DFT results

formula  system  functional  remark  result
InGaZnO4 in a low-density amorphous state at 4.75 g/cm³  O atom (bonded to 1 In, 1 Ga and 1 Zn at 1.90 to 2.12 Å), sample 5, generated by quenching, no defect introduced  r2SCAN with semicore states  such values missed their lab check; a learned potential made the glass  ¹⁷O QCC (C_Q) 5.69 MHz
alpha-quartz silicon dioxide  O-site S, at the chemical-potential limit giving the lowest formation energy, Δμ(S) = -1.14 eV, Δμ(O) = -4.53 eV (elemental references)  r2SCAN with HSE06 band edges  an unsure finite-size correction; not checked against measurements  defect formation energy of the +2 charge state for EF at the valence band edge -0.50 eV